{"compound": "orthorhombic Mg2PdPt5", "space_group": "No. 55", "method": "r²SCAN", "remark": "metallic, and in good metals electrons carry most of the heat", "bulk-to-shear modulus ratio": 2.61, "longitudinal sound velocity vL [km s⁻¹]": 4.34, "transverse speed of sound [km s⁻¹]": 2.19, "average elastic wave velocity vm [km s⁻¹]": 2.45, "Debye temperature [K]": 295, "amorphous limit of the lattice thermal conductivity [W/m·K]": 0.79}